Calculations on the reaction O-H* + HfCpCl3 → O-Hf(C5H5)Cl2* + HCl (HfCpCl3 = trichloro(cyclopentadienyl)hafnium) at a full inhibitor layer of (dimethylamino)trimethylsilane (bound by SiMe3(NMe2) + H* → SiC3H9* + C2H7N; 2.8 per nm²), less one molecule per cell, on a-SiO₂ slab with 4.1 surface OH per nm² (1.45 nm² cell, gas at 10 Pa) with transition-state theory on ωB97M-V//r²SCAN+rVV10 (remark: not checked against measurements; one patch of a glass that a learned potential made; the slab has a lower form; with estimated vibrations) yield a log10 of the net rate per site in s⁻¹ at 150 °C, ignoring competing reactions of -0.9, a log10 of the net rate per site in s⁻¹ at 250 °C, ignoring competing reactions of -1.1 and a log10 of the net rate per site in s⁻¹ at 350 °C, ignoring competing reactions of -1.2.
Calculations on the reaction Ru(PhEt)(Et-chd) → Ru(PhEt)* + Et-chd (Ru(PhEt)(Et-chd) = (1-ethyl-1,4-cyclohexadiene)(ethylbenzene)ruthenium) at a full inhibitor layer of acetic acid (bound by AcOH + NH2* → C2H3O2* + NH3; 4.3 per nm²), less one molecule per cell, on amorphous Si₃N₄ film surface with NH₂ and NH site densities of 4.3 and 4.3 nm⁻², respectively (1.16 nm² cell, gas at 10 Pa) with transition-state theory on HSE06-D3(BJ)//r²SCAN+rVV10 (remark: not checked against measurements; crowded by its periodic images; from a constrained structure, not a true saddle; its edge-sharing tetrahedra may be unusually reactive; one patch of a glass that a learned potential made; the separated products may be too high; the slab has a lower form; with estimated vibrations) yield a log10 of the net rate per site in s⁻¹ at 150 °C, ignoring competing reactions of -16.4, a log10 of the net rate per site in s⁻¹ at 250 °C, ignoring competing reactions of -12.3 and a log10 of the net rate per site in s⁻¹ at 350 °C, ignoring competing reactions of -9.5.
With transition-state theory on rev-vdW-DF2//r²SCAN+rVV10, we obtain for the reaction TaCl5 → TaCl4* + Cl* at a full inhibitor layer of aniline (bound by aniline → C6H6N* + ½ H2; 1.9 per nm²), less one molecule per cell, on bare Ru(0001) (1.57 nm² cell, gas at 10 Pa) (remark: not checked against measurements; the product can fall back, so it assumes a further step that takes 1 s; with estimated vibrations) a log10 of the net rate per site in s⁻¹ at 250 °C, ignoring competing reactions of 4.0, a log10 of the net rate per site in s⁻¹ at 400 °C, ignoring competing reactions of 3.7 and a log10 of the net rate per site in s⁻¹ at 550 °C, ignoring competing reactions of 3.2.